## RbOsO4 (I41/a), double counting: following, kelvin: 600
r2SCAN+DMFT at 600 K, paramagnetic results
paramagnet's gap by DMFT: 0.0 eV
paramagnet's largest lasting local moment along one axis by DMFT: 0.62 μB
largest instantaneous local moment along one axis by DMFT: 1.69 μB

## NiPtO3 (R3c, no. 161), double counting: following, kelvin: 600
r2SCAN+DMFT at 600 K, paramagnetic results
paramagnet's gap by DMFT: 1.7 eV
paramagnet's largest lasting local moment along one axis by DMFT: 1.86 μB
largest instantaneous local moment along one axis by DMFT: 1.90 μB